Computed values

DFT-PBEsol run on Tm2Ni2Cd3 (space group Cmmm) finished: PBEsol gap of the bands other than f, at the valence in the Hubbard-I limit = 0.0 eV